Calculated properties

* clean Rh(111), Al atom (bonded to O and 2 C, and to 2 Rh of the surface) of intact adsorbed AlMe2(OiPr), coverage 1.01 per nm²: RPBE ΔSCF on r²SCAN+rVV10 geometries (remark: its lab check passed, but had no case like this; partly dissociated, with a bond stretched by over 18%; its calibration, in a metal, may not carry over; at best metastable, as a reacted form is lower) Al 2p3/2 core-level binding energy (CLBE, Fermi-level reference, aligned to one measured peak) 72.81 eV
* gas-phase dissociation GaF3(CO)⁺ (in loosely held pieces) → GaF2(CO)⁺ + F: ωB97M-V//ωB97X-D3(BJ) (remark: not checked against measurements; DFT may falsely share the charge between the ion's pieces) 0 K dissociation energy 1.11 eV
* Ni3Si in Pm-3m, cubic, APB on (001), with a shift of 1/2[110]: r²SCAN (remark: rough) normal displacement across the fault (positive for expansion) 0.01 angstrom
* Hf(NMe2)4 adsorbed on 4H-SiC(0001), with one OH on each top Si atom, coverage 1.02 per nm², intact: r²SCAN+rVV10 (remark: not checked against measurements; an idealized termination; at best metastable, as a reacted form is lower in r2SCAN+rVV10) adsorption energy E_ads (negative = exothermic) -0.90 eV
* Pd5Al3 in Pbam, orthorhombic, r2SCAN structure, axes c < a < b: LAK ρ₀λ product along a (constant mean free path approximation) 20.4 ×10⁻¹⁶ Ω m², b-axis ρ₀λ figure of merit in the constant-mean-free-path approximation 18.0 ×10⁻¹⁶ Ω m², resistivity–mean free path product for transport along c, constant-λ approximation 14.9 ×10⁻¹⁶ Ω m², product of bulk resistivity and electron mean free path ρ0λ (constant λ, conductivity averaged over directions) 17.4 ×10⁻¹⁶ Ω m²
* second intermediate in the aqueous cleavage of the Ge-Si bond of Ge(SiH3)(OH)2-SiH3 (a cluster model of SiGe) by F⁻, 4 further explicit waters, etchant at 1 mol/L, associative path; at this point: with the bond broken and a new group on the center: ωB97M-V/SMD//B3LYP-D4 Wiberg index of the scissile Ge–Si bond to the leaving group 0.03, intrinsic atomic orbital (IAO) charge on the Ge center 1.35 e, leaving-silicon IAO charge -0.28 e, Ge–F Wiberg index for the newly created bond 0.60
* cubic Dy2O3, C_O: DD-RSH-CAM nearest-neighbour C–O distance, charge state +4 1.28 angstrom, C off-site displacement, q = +4 2.23 angstrom, nearest-neighbour C–O distance, charge state +3 1.40 angstrom, C off-site displacement, q = +3 2.18 angstrom, nearest-neighbour C–O distance, charge state +2 1.34 angstrom, C off-site displacement, q = +2 1.24 angstrom
* appearance of F⁺ from gaseous SnF2 under electron impact (co-products: SnF + 2 e⁻): r²SCAN-D4//ωB97X-D3(BJ) (remark: not checked against measurements) Eth (thermochemical, 0 K) 22.78 eV